Calculated properties

| crystal | space group | case | theory | closest S-Ta contact [Å] | separation of the sulfur atom from the closest ideal S-neighboring tantalum lattice site [Å] |
|---|---|---|---|---|---|
| Ta | Im-3m | interstitial S, most stable site, S next to 6 Ta | r2SCAN | 2.24 | 1.65 |